DFT results

Fe2CoPt3Ni2 (R3m) by revPBE (remark: doubtful: it includes the strain energy of another functional's geometry) => energy of mixing from FeCo2Ni and FePt2Ni in the R3m structure 25.24 meV/atom